Computed values

Q: What does r²SCAN give for Ta₄Re (#87)?
A: The density is 17.47 g cm⁻³, the average nearest-neighbor distance is 2.763 Å, the unit-cell parameter a is 7.359 Å, the cell length c is 3.195 Å and the average Re-site bond length (8 nearest neighbors) is 2.763 Å.

Q: What does GGA-PBEsol give for Be₃Zn₃Se₅Te (#156)?
A: The density is 5.024 g cm⁻³, the average nearest-neighbor distance is 2.313 Å, the unit-cell parameter a is 3.853 Å, the cell length c is 19.17 Å and the average Be-site bond length (4 nearest neighbors) is 2.300 Å.

Q: What does r²SCAN give for Ag3C (P6322)?
A: The density is 8.943 g cm⁻³, the average nearest-neighbor distance is 2.198 Å, the unit-cell parameter a is 5.241 Å, the cell length c is 5.240 Å and the average Ag-site bond length (2 nearest neighbors) is 2.198 Å.

Task: estimate the GGA-PBEsol result for Ta₂Fe₃Co (#194).
Answer: density 13.18 g cm⁻³, average nearest-neighbor distance 2.466 Å, unit-cell parameter a 4.683 Å, cell length c 7.808 Å and average Ta-site bond length (16 nearest neighbors) 2.794 Å